crystal & system & theory & remark & Ea (from the adsorbed state) [eV] & ETS (relative to separated reactants) [eV] & reverse barrier from the adsorbed products [eV] & maximum energy increase from any state to any later state along the reaction path, counting desorption [eV] \\
\hline
α-cristobalite SiO2(101) with 4.9 single silanols per nm² & etch step (*O)2TiF2 + HF(g) + H2O(g) → (*O)TiF3 + *OH + H2O(g) (HF breaking the Ti-O back bond, with H2O as the proton's relay; once the site has reacted with 1 HF; Ti in place of the reacting Si atom; the site also has a dative bond to *OH), 1.63 nm² cell & RPBE//r2SCAN+rVV10 & r2SCAN+rVV10 missed its lab check on barriers & 0.44 & -0.03 & 0.32 & 0.44 \\